DFT results

CH₇Al₃O (P1̄, no. 2), on the lattice of CH7Ga3O | DD-r2SCANH | calculated lowest direct bandgap 4.176 eV